[r²SCAN] oxygen vacancy near the a-SiO2/a-InGaZnO4 interface (model 2), a-SiO2 side, 0.4 Å from interface 1, local coordination 2 In + 1 Si (remark: one site in one model; includes a wider rearrangement of the stack; the same calculation in HSE06 missed its lab check): (+2/0) charge transition level above the VBM of amorphous InGaZnO4 = 0.74 eV
[LDA] perovskite cell of 4 SrTiO3 units with 1 of its strontium atoms replaced by magnesium, stress-free, space group Pm, pseudocubic axes a ≤ b ≤ c, single domain at 0 K and fixed strain (remark: the same calculation in r2SCAN+rVV10 missed its lab check; the cell is polar, so this may be a frozen ferroelectric's response; omits the quantum motion that keeps real SrTiO3 non-polar): smallest principal component of the static permittivity tensor = 27.1, middle eigenvalue of ε_static = 59.3, largest principal static dielectric constant = 95.1